The O self-interstitial next to the O self-interstitial in β-Ga2O3 (C2/m, #12) (charge -1, spin 1/2, about Ci symmetry, nucleus: Ga with 5 O at 1.84 to 1.98 Å, 1.97 Å from the atom with the most spin, mean of 2 alike) was studied in DD-PBE0 on HSE06 geometries (remark: this charge is never the stable one; the sign means little, as η is near 1), where its ⁶⁹Ga nuclear quadrupole coupling eQV_zz/h equals 22.9 MHz.
A Cu atom occupying a Ga lattice site in wurtzite GaN (charge 0, spin 1, about Cs symmetry, nucleus: Ga with 4 N at 1.94 to 1.96 Å, 3.18 Å from the atom with the most spin) was studied in HSE06 hybrid DFT, where its ⁶⁹Ga nuclear quadrupole coupling eQV_zz/h equals 6.32 MHz, its nuclear quadrupole coupling asymmetry η equals 0.58, its integrated spin magnetization in the atom's Voronoi volume equals 0.003 electrons, its l = 0 projected spin population in the atom's PAW sphere equals -0.002 electrons, its site-projected net spin of p character (PAW sphere) equals -0.001 electrons and its d-projected spin magnetization within the atom's PAW sphere equals 0.005 electrons.
Within r2SCAN on HSE06 geometries, the Zn vacancy next to H in an interstitial position in InGaZnO4 (P2/m, #10) (Ga and Zn ordered in rows, charge 0, spin 1/2, about C1 symmetry, nucleus: Ga with 5 O at 1.87 to 2.11 Å, 1.89 Å from the atom with the most spin) (remark: this charge is never the stable one) is found to have a ⁶⁹Ga nuclear quadrupole coupling eQV_zz/h of -11.5 MHz and an integrated spin magnetization in the atom's Voronoi volume of -0.011 electrons.